First-principles data

| compound | case | functional | remark | result |
|---|---|---|---|---|
| reconstructed, fluorinated rutile TiO2(110) surface with both terminal and bridging F, in which 3.5 O per nm² have each been replaced by 2 F | 1.15 nm² cell | r2SCAN+rVV10 | a rebuilt layer, which a real surface needn't reach; from a provisional projection; sensitive to the slab's thickness | mean ICOHP of the intact back bonds to F, O before the modification (lifted surface Ti bonded to 2 F of the added atoms) -3.52 eV; mean ICOHP of the intact back bonds to F, O after the modification (lifted surface Ti bonded to 2 F of the added atoms) -4.45 eV |
| fluorinated h-La2O3(0001) with F, rearranged, at 0.8 adsorbed HF per nm² | 1.20 nm² cell | r2SCAN+rVV10 | a rebuilt layer, which a real surface needn't reach; from a provisional projection | avg. ICOHP of intact La–F/La–O back bonds, before modification, surface La binding 1 added F -3.14 eV; average ICOHP of intact back bonds to F and O after modification, for surface La bonded to 1 added F -3.12 eV |